formula  system  theory  remark  core-level Hf 4f7/2 binding energy (from the vacuum level of the adsorbate-free surface, calibrated to one measured line) [eV]
surface-fluorinated monoclinic HfO$_{2}$(001) bearing 7.6 bridging fluorine atoms per square nanometer  surface Hf atom (bonded to 4 O and 2 F, and to Cl of the adsorbate; 1.0 Å below the adsorbate-free surface's top heavy atom) beside intact adsorbed TiCl4, θ = 0.95 nm⁻²  r²SCAN ΔSCF on r²SCAN+rVV10 geometries  its lab check passed, but had no case like this; one of several forms of this termination; the surface is metastable, as it has a lower form; its calibration, in a metal, may not carry over; less sure for a transition metal in a compound  22.62